{"formula": "InSb3Se2Te4", "sg": "Pm", "xc": "PET-OMAD-S+D3(BJ) (machine-learned potential)", "V/N [Å3/atom]": 27.6}
{"formula": "CaLu2O4", "sg": "Cmcm", "xc": "r2SCAN", "remark": "doubtful", "orientationally averaged effective hole mass (harmonic average) [mₑ]": 1.368}
{"formula": "BeZn3SeTe3", "sg": "Cm", "xc": "r2SCAN", "effective mass of electrons [mₑ]": 0.19}
{"formula": "InGaNAs", "sg": "Pmm2", "case": "neutral In vacancy (V_In), 32-atom host supercell", "xc": "TM", "DOS within ~0.4 eV of EF [states/eV per atom]": 0.119}
{"formula": "roquesite (CuInS2)", "xc": "LDA", "calculated energy band gap [eV]": 0.00, "expt.": "band gap 1.5 eV (tetragonal, direct)"}
{"formula": "Sr3NBi", "sg": "P63/mmc", "case": "(11-20) surface plane, 14.5 Å thick film", "xc": "HISS+SOC", "remark": "doubtful: it includes the strain energy of another functional's geometry", "E_surf [J/m2]": 0.68}
{"formula": "RbVBr3", "sg": "P63/mmc", "case": "(10-10) surface plane, 19.0 Å thick film", "xc": "PBEsol", "net spin moment [μB/atom]": 0.60}
{"formula": "LuLaO2", "sg": "R-3m", "xc": "r2SCAN", "DOS within ~0.4 eV of EF [states/eV per atom]": 0.225}
{"formula": "Cu2In3", "sg": "P-3m1", "case": "neutral Cu vacancy (V_Cu), 30-site supercell, μ_In at the In-rich limit", "xc": "PBEsol", "E_f [eV]": -0.09}
{"formula": "In2GaAsSb2", "sg": "I-4m2", "case": "neutral Sb vacancy (V_Sb), pure-element reservoirs, 30-atom supercell", "xc": "N12", "remark": "doubtful: it includes the strain energy of another functional's geometry", "E_f [eV]": 2.21}
{"formula": "Ca4Ni", "sg": "R-3m", "case": "Zn substituting for Ni (Zn_Ni), 1/7 substitution", "xc": "r2SCAN+rVV10", "DOS within ~0.4 eV of EF [states/eV per atom]": 0.741}
{"formula": "PdGeS3", "sg": "Cmc21", "case": "sheet, 3 layers", "xc": "HSE06", "remark": "doubtful: the cell may not be fully relaxed", "E_vac − E_CBM [eV]": 4.42}